N in an interstitial position (N_i) in diamond (C) (1×10²⁰ cm⁻³ of defects in the -1 charge state, neglecting phonon-carrier scattering) was studied in r2SCAN + T-matrix and Boltzmann transport (remark: this method missed its lab check on dopants that give free carriers), where its lattice thermal conductivity at 300 K (with only the defect's force-constant change, as if it had no mass) equals 1040 W/(m K).

Interstitial Au in diamond-cubic Ge (Fd-3m) (charge +1, no free-carrier scattering) was studied in PBEsol (partly with r2SCAN force constants) + T-matrix and Boltzmann transport (remark: the same calculation in r2SCAN missed its lab check on dopants that give free carriers; the host's gap nearly or wholly closes in this functional; rough, as an atom is too loosely held to be harmonic; sensitive to a small gap between the defect's levels), where its lattice thermal conductivity at 300 K (1e17 defects/cm³) equals 49.7 W/(m K), its lattice thermal conductivity at 300 K (1e18 defects/cm³) equals 47.9 W/(m K), its lattice thermal conductivity at 300 K (1e19 defects/cm³) equals 39.4 W/(m K) and its lattice thermal conductivity at 300 K (1e20 defects/cm³) equals 21.6 W/(m K).

An As substitutional on C (AsC) in 4H-SiC (4H, hexagonal carbon site, +1 charge state, defect density 1e20 cm⁻³, electron-phonon scattering neglected, isotropic average) was studied in PBEsol (partly with r2SCAN force constants) + T-matrix and Boltzmann transport (remark: the same calculation in r2SCAN missed its lab check on dopants that give free carriers), where its lattice thermal conductivity at 300 K (with only the defect's mass change) equals 189 W/(m K).

Li in an interstitial position (Li_i) in zinc-blende BP (No. 216) (defects of charge +1, ignoring scattering from mobile carriers) was studied in HSE06 (partly with r2SCAN force constants) + T-matrix and Boltzmann transport (remark: the same calculation in r2SCAN missed its lab check on dopants that give free carriers), where its lattice thermal conductivity at 300 K (1e17 defects/cm³) equals 535 W/(m K), its lattice thermal conductivity at 300 K (1e18 defects/cm³) equals 533 W/(m K), its lattice thermal conductivity at 300 K (1e19 defects/cm³) equals 514 W/(m K), its lattice thermal conductivity at 300 K (1e20 defects/cm³) equals 408 W/(m K) and its lattice thermal conductivity at 300 K (1e21 defects/cm³) equals 218 W/(m K).

Within PBEsol (partly with r2SCAN force constants) + T-matrix and Boltzmann transport, a Zr substitutional on In (ZrIn) in ZnInGaO4 (zinc indium gallium oxide) (No. 160) (ordered cell, q = +1, no phonon-electron scattering, n_def = 1e20 cm⁻³, isotropic average) (remark: the same calculation in r2SCAN missed its lab check on dopants that give free carriers; the change in the bonds probably reaches beyond the atoms calculated; the real, disordered material conducts heat much less well) is found to have a lattice thermal conductivity at 300 K (with only the defect's mass change) of 23.0 W/(m K).

O in an interstitial position (O_i) in zinc-blende AlAs (zero net charge) was studied in PBEsol (partly with r2SCAN force constants) + T-matrix and Boltzmann transport (remark: the same calculation in r2SCAN missed its lab check; from a small supercell, whose images affect the defect strongly; rough, as an atom is too loosely held to be harmonic), where its lattice thermal conductivity at 300 K (1e17 defects/cm³) equals 70.5 W/(m K), its lattice thermal conductivity at 300 K (1e18 defects/cm³) equals 69.7 W/(m K), its lattice thermal conductivity at 300 K (1e19 defects/cm³) equals 63.3 W/(m K), its lattice thermal conductivity at 300 K (1e20 defects/cm³) equals 39.5 W/(m K) and its lattice thermal conductivity at 300 K (1e21 defects/cm³) equals 15.9 W/(m K).

Si on Hf's site in monoclinic HfO2 (P21/c) (charge -2, no free-carrier scattering, 1e20 defects/cm³, axes a < b < c) was studied in HSE06 (partly with r2SCAN force constants) + T-matrix and Boltzmann transport (remark: the same calculation in r2SCAN missed its lab check on dopants that give free carriers; the defect's scattering is probably a little low; the host's anharmonic force constants fit less well than usual), where its lattice thermal conductivity at 300 K (along a) equals 11.0 W/(m K), its lattice thermal conductivity at 300 K (along b) equals 11.7 W/(m K) and its lattice thermal conductivity at 300 K (perpendicular to a and b) equals 9.40 W/(m K).

A vacancy on O's site in beta-Ga2O3 (C2/m) (fourfold O site, charge +2, no free-carrier scattering, averaged over directions) was studied in PBEsol (partly with r2SCAN force constants) + T-matrix and Boltzmann transport (remark: the same calculation in r2SCAN missed its lab check on dopants that give free carriers; the defect's scattering is probably a little low; a lower structure may have been missed; this charge state may not be the stable one), where its lattice thermal conductivity at 300 K (1e17 defects/cm³) equals 17.0 W/(m K), its lattice thermal conductivity at 300 K (1e18 defects/cm³) equals 16.9 W/(m K), its lattice thermal conductivity at 300 K (1e19 defects/cm³) equals 16.5 W/(m K), its lattice thermal conductivity at 300 K (1e20 defects/cm³) equals 13.9 W/(m K) and its lattice thermal conductivity at 300 K (1e21 defects/cm³) equals 7.71 W/(m K).

Ag on Ga's site in zinc-blende GaAs (F-43m) (charge -2, no free-carrier scattering, 1e20 defects/cm³) was studied in PBEsol (partly with r2SCAN force constants) + T-matrix and Boltzmann transport (remark: the same calculation in r2SCAN missed its lab check on dopants that give free carriers; the defect's scattering is probably a little low), where its lattice thermal conductivity at 300 K (free paths limited by boundaries to 20 nm) equals 4.77 W/(m K), its lattice thermal conductivity at 300 K (free paths limited by boundaries to 100 nm) equals 8.89 W/(m K) and its lattice thermal conductivity at 300 K (free paths limited by boundaries to 1000 nm) equals 14.8 W/(m K).

Within HSE06 (partly with r2SCAN force constants) + T-matrix and Boltzmann transport, interstitial O in BN (F-43m) (charge -2, no free-carrier scattering, 1e20 defects/cm³) (remark: the same calculation in r2SCAN missed its lab check on dopants that give free carriers; the defect's scattering is probably a little low) is found to have a lattice thermal conductivity at 300 K (free paths limited by boundaries to 20 nm) of 46.8 W/(m K), a lattice thermal conductivity at 300 K (free paths limited by boundaries to 100 nm) of 96.4 W/(m K) and a lattice thermal conductivity at 300 K (free paths limited by boundaries to 1000 nm) of 172 W/(m K).

Within r2SCAN + T-matrix and Boltzmann transport, a Li substitutional on In (LiIn) in cubic In2O3 (In position of site symmetry C2, defect charge -2, defect density 1E20/cm³, electron-phonon scattering not included) (remark: this method missed its lab check on dopants that give free carriers; the change in the bonds probably reaches beyond the atoms calculated; rough, as an atom is too loosely held to be harmonic) is found to have a lattice thermal conductivity at 300 K (with only the defect's mass change) of 12.8 W/(m K).

A P substitutional on Si (PSi) in zinc-blende Ge0.5Si0.5 (modeled as ordered, q = +1 defects at 1E20/cm³, no phonon scattering by electrons or holes) was studied in HSE06 (partly with r2SCAN force constants) + T-matrix and Boltzmann transport (remark: the same calculation in r2SCAN missed its lab check on dopants that give free carriers; the real, disordered material conducts heat much less well), where its lattice thermal conductivity at 300 K (with only the defect's mass change) equals 132 W/(m K) and its lattice thermal conductivity at 300 K (with only the defect's force-constant change) equals 121 W/(m K).

P in an interstitial position (P_i) in corundum (Al2O3) (q = +3, defect density 1×10²⁰ cm⁻³, without phonon-carrier scattering, orientational average) was studied in r2SCAN + T-matrix and Boltzmann transport (remark: this method missed its lab check on dopants that give free carriers; the defect's scattering is probably a little low), where its lattice thermal conductivity at 300 K (free paths limited by boundaries to 20 nm) equals 9.54 W/(m K), its lattice thermal conductivity at 300 K (free paths limited by boundaries to 100 nm) equals 14.8 W/(m K) and its lattice thermal conductivity at 300 K (free paths limited by boundaries to 1000 nm) equals 22.2 W/(m K).

Within HSE06 (partly with r2SCAN force constants) + T-matrix and Boltzmann transport, a Bi-on-Al substitution in aluminum nitride (AlN) (charge +2, no free-carrier scattering, averaged over directions) (remark: the same calculation in r2SCAN missed its lab check on dopants that give free carriers; the defect's scattering is probably a little low; from a small supercell, whose images affect the defect strongly) is found to have a lattice thermal conductivity at 300 K (1e17 defects/cm³) of 336 W/(m K), a lattice thermal conductivity at 300 K (1e18 defects/cm³) of 311 W/(m K), a lattice thermal conductivity at 300 K (1e19 defects/cm³) of 237 W/(m K), a lattice thermal conductivity at 300 K (1e20 defects/cm³) of 105 W/(m K) and a lattice thermal conductivity at 300 K (1e21 defects/cm³) of 25.3 W/(m K).

A H substitutional on Sb (HSb) in AlSb (aluminum antimonide) (No. 216) (net charge -2, off-centre H in the optimised geometry, akin to an interstitial with an adjacent vacancy, scattering by mobile carriers omitted) was studied in r2SCAN + T-matrix and Boltzmann transport (remark: this method missed its lab check on dopants that give free carriers; the defect's scattering is probably a little low; rough, as an atom is too loosely held to be harmonic), where its lattice thermal conductivity at 300 K (1e17 defects/cm³) equals 61.3 W/(m K), its lattice thermal conductivity at 300 K (1e18 defects/cm³) equals 52.7 W/(m K), its lattice thermal conductivity at 300 K (1e19 defects/cm³) equals 29.1 W/(m K) and its lattice thermal conductivity at 300 K (1e20 defects/cm³) equals 8.30 W/(m K).

Within HSE06 (partly with r2SCAN force constants) + T-matrix and Boltzmann transport, Zr on Ga's site in wurtzite GaN (P63mc) (charge +1, no free-carrier scattering, 1e20 defects/cm³, averaged over directions) (remark: the same calculation in r2SCAN missed its lab check on dopants that give free carriers; from a small supercell, whose images affect the defect strongly) is found to have a lattice thermal conductivity at 300 K (with only the defect's mass change) of 210 W/(m K).